According to DFT-PBEsol, Sb at the coincidence interface of Cu(111) with β-Si3N4(0001) (one solute atom per 0.50 nm², matched at 9:1 surface cells, rotated by 0°, Si3N4 strained by -0.3% and -0.3%) (remark: the same calculation in r2SCAN missed its lab check; an idealized interface, with no sites tried inside the Si3N4; the conductor would break within itself first; the fracture surfaces are metastable; includes a transfer of charge that parted faces wouldn't have) has a Rice-Wang change in work of separation per solute atom, solute on the Si$_3$N$_4$ fracture surface (negative if embrittling) of -0.11 eV. At the RPBE//r2SCAN+rVV10 level, the reaction thiophene → C4H3S* + H* (by C-H scission, on the surface's metal atoms) on clean (100)-oriented TiN surface (1.16 nm² supercell) (remark: r2SCAN+rVV10 missed its lab check on barriers) shows a ΔE‡ (from the adsorbed state) of 1.55 eV and a transition-state energy relative to the separated reactants of 1.92 eV. At the optB86b-vdW level, a 5-layer stack of BN in Ab Bc Cb Bc Ab stacking (stacking listed bottom to top, anions in uppercase) (remark: not checked against measurements) shows an interlayer distance between the facing atomic planes of layers 1 and 2 from the bottom of 3.259 Å, an interlayer distance between the facing atomic planes of layers 2 and 3 from the bottom of 3.263 Å, an interlayer distance between the facing atomic planes of layers 3 and 4 from the bottom of 3.263 Å and an interlayer distance between the facing atomic planes of layers 4 and 5 from the bottom of 3.259 Å. At the transition-state theory with Eckart tunneling on PBE0-D3(BJ)//ωB97X-D3(BJ) level, the gas-phase abstraction Nb(CH3O)5 + H → Nb(CH3O)4(HCHO) + H2 (remark: not checked against measurements) shows a log₁₀[k$_∞$(100 °C)/(cm³ molec⁻¹ s⁻¹)] of -12.1, a log₁₀[k$_∞$(200 °C)/(cm³ molec⁻¹ s⁻¹)] of -11.9, a log₁₀[k$_∞$(300 °C)/(cm³ molec⁻¹ s⁻¹)] of -11.7 and a log₁₀[k$_∞$(400 °C)/(cm³ molec⁻¹ s⁻¹)] of -11.5. At the PBE0-D3(BJ)//ωB97X-D3(BJ) level, gaseous Y(EtCp) (name: (ethylcyclopentadienyl)yttrium) (remark: not checked against measurements) shows a vertical detachment energy of the anion of 0.58 eV. At the rev-vdW-DF2 level, BBr$_3$(s) (molecular crystal, SG P63/m, 2 f.u./primitive cell) (remark: the crystal's vibrations may need more k-points) shows a Γ-point frequency of the lowest optical branch of 28 cm⁻¹. According to r2SCAN+rVV10, the coincidence interface of tetragonal MoSi2(110) with two sheets of graphene (4:13 surface unit cell match, twist angle 13.9°, graphene strain 2.1% and 1.8%) (remark: an idealized interface; its dispersion energy is unsure) has a d$_{min}$(Mo-C) across the interface of 3.40 Å and a d$_{min}$(Si-C) across the interface of 3.37 Å. According to ωB97M-V/SMD//B3LYP-D4, the first intermediate in the aqueous oxidation of the Ge-Si bond of Ge(SiH3)(OH)2-SiH3 (a cluster model of SiGe) by HO2⁻ (1 further explicit water, etchant at 1 mol/L, multistep oxidation; at this point: with the bond whole) has a Wiberg bond index (WBI) for the Ge-Si bond to the departing group of 0.55, an IAO charge on the central Ge atom of 0.60 e and a leaving-silicon IAO charge of 0.78 e. At the r2SCAN with a full core hole level, an O atom (neighbours Zn at 1.90 Å (which has 4 O), Zn at 1.93 Å (4 O), In at 2.08 Å (4 O)) in low-density non-crystalline InGaZnO$_4$ (mass density 4.75 g/cm³) (no defects, quench #3, broadening = 1 eV, energy calibrated to expt. ZnO peak) (remark: not checked against measurements; a learned potential made the glass) shows a maximum cross-section σ$_{max}$ of the 1st of 3 O K-edge absorption peaks of 0.97 Mb, an O K-edge XANES peak height (absolute cross section, 2nd of 3 peaks) of 0.43 Mb and an O K-edge NEXAFS cross section at the 3rd of 3 maxima of 0.54 Mb. According to PBE0-D3(BJ) on r2SCAN+rVV10 geometries, the reaction P-O + NH3 → P-NH2 + H-O of one molecule with one P-O bond in phosphosilicate glass with one P to eight Si (modelled as Si32P4O74) (at one 1.56 Å bond picked as typical, with the attacked P bonded to 4 O, and the leaving O to 1 P and 1 Si at an angle of 143° to the bond) (remark: not checked against measurements; the glass is a bond-switching model; other bonds change too) has an energy of the unreacted molecule adjacent to the bond vs. the isolated molecule and guest-free glass of -0.58 eV. According to r2SCAN+rVV10, an Al atom (in C4H10Al; bonded to 2 C, and to 4 Mo of the surface) of reacted AlEt3 (split into C4H10Al (on Mo) and C2H5 (on Mo)) on uncovered (110) face of molybdenum (adsorbate coverage of 0.89 per nm²) (remark: other products may be lower) has a smallest bond length d(Al–C) of 1.98 Å, a d$_{max}$(Al–C) of 2.09 Å, a shortest adsorbate–surface Al–Mo distance of 2.64 Å, a longest Al–Mo bond length to the surface of 3.06 Å and a vertical distance above the highest heavy atom of the adsorbate-free surface of 2.2 Å. According to B2GP-PLYP-D3(BJ)//ωB97X-D3(BJ), the gas-phase dissociative ionization e⁻ + InMe2(SiCl3) → InMe(SiCl3) + CH3⁺ + 2 e⁻ (remark: not checked against measurements) has a thermochemical threshold at 0 K of 12.37 eV. According to harmonic transition-state theory on optB88-vdW//rev-vdW-DF2, SiH$_2$I$_2$_ad → SiH$_2$I_ad + I_ad on RhSi(011) (MnP-type, Si-terminated, axes b < a < c) (remark: the same calculation in rev-vdW-DF2 missed its lab check on barriers; it probably has a faster way to split) has a 200 °C forward rate constant, log10(k/s⁻¹) of 7.6, a 300 °C forward rate constant, log10(k/s⁻¹) of 8.6, a 400 °C forward rate constant, log10(k/s⁻¹) of 9.2, a log₁₀(k_−1/s⁻¹), reverse step, per site with θ = 1 for each reacting adsorbate, T = 300 °C of -4.1 and a log10 of the fraction of gas-phase collisions with the surface that lead to reaction at 300 °C of -1.3. According to r2SCAN-D4//ωB97X-D3(BJ), the capture of a free electron by vapor-phase C$_2$F$_5$CN with dissociation to CF$_2$CN⁻ + CF$_3$ (parent molecule: pentafluoropropionitrile) (remark: not checked against measurements) has a thermochemical threshold at 0 K of 1.54 eV. At the DFT-HSE06 level, wurtzite AlN with Li on 8.33% of the cation sites and Si on 16.7% of the cation sites (stress-free, one quasi-random Al36Si8Li4N48 cell) (remark: the same calculation in r2SCAN+rVV10 missed its lab check) shows an ordinary component of the high-frequency dielectric tensor, E ⊥ c of 4.15 and an ion-clamped dielectric constant parallel to c of 4.30. At the ωB97M-V//ωB97X-D3(BJ) level, the gas-phase dissociation ZnMe2(NCMe) → ZnMe2 + MeCN (NCMe: acetonitrile) (remark: not checked against measurements) shows a BDE(0 K) of 0.16 eV.